DFT results

According to DD-RSH-CAM, a nickel atom occupying a niobium lattice site (Ni_Nb) in ferroelectric LiNbO₃ has a Ni–O nearest-neighbour bond length for charge +2 of 1.82 angstrom, a Ni displacement from the ideal lattice site, charge state +2 of 0.62 angstrom, a Ni–O nearest-neighbour bond length for charge 0 of 2.03 angstrom, a Ni displacement from the ideal lattice site, charge state 0 of 0.24 angstrom, a Ni–O nearest-neighbour bond length for charge -3 of 2.04 angstrom and a Ni displacement from the ideal lattice site, charge state -3 of 0.11 angstrom. At the DD-RSH-CAM level, a nickel atom occupying a hafnium lattice site (Ni_Hf) in zircon-type HfSiO₄ shows a Ni–O nearest-neighbour bond length for charge -2 of 2.10 angstrom, a Ni displacement from the ideal lattice site, charge state -2 of 0.31 angstrom, a Ni–O nearest-neighbour bond length for charge -3 of 2.18 angstrom and a Ni displacement from the ideal lattice site, charge state -3 of 0.02 angstrom. According to HSE06, Ni substituting for Dy in Dy<sub>2</sub>O<sub>3</sub> [Ia-3, no. 206] (at the 8a Wyckoff position with 6 O nearest neighbours, average distance 2.28 Å) (remark: this charge state isn't settled) has a Ni–O nearest-neighbour bond length for charge +3 of 1.83 angstrom and a Ni displacement from the ideal lattice site, charge state +3 of 0.28 angstrom. According to HSE06, a nickel interstitial (Niᵢ) in hexagonal GeO₂ has a Ni–O nearest-neighbour bond length for charge +2 of 2.00 angstrom, a Ni–O nearest-neighbour bond length for charge +1 of 2.05 angstrom and a Ni–O nearest-neighbour bond length for charge 0 of 1.79 angstrom.